Calculations on H_i defect in amorphous In-Ga-Mg oxide, cation ratio In:Ga:Mg = 1:1:1 (averaged over samples) with HISS (remark: a learned potential made the glass; the activation energy is too high, to judge by measurements on In-Ga-Zn oxides) yield a long-range migration barrier from the deepest site (charge +1) of 1.54 eV.
With r2SCAN meta-GGA, we obtain for hydrogen interstitial (H_i) in amorphous In-Ti oxide with In:Ti = 5:1 (sample #3, 155 atoms) (remark: a learned potential made the glass; the activation energy is too high, to judge by measurements on In-Ga-Zn oxides) a long-range migration barrier from the deepest site (charge +1) of 1.29 eV.
With HISS, we obtain for interstitial H in amorphous Sn-Zn oxide (Sn:Zn = 1:2) (154-atom sample no. 5) (remark: a learned potential made the glass; the activation energy is too high, to judge by measurements on In-Ga-Zn oxides) a long-range migration barrier from the deepest site (charge +1) of 1.27 eV.
With HISS, we obtain for hydrogen interstitial (H_i) in amorphous In-Ga oxide with In:Ga = 1:2 (sample #1, 180 atoms) (remark: a learned potential made the glass; the activation energy is too high, to judge by measurements) a long-range migration barrier from the deepest site (charge +1) of 1.40 eV.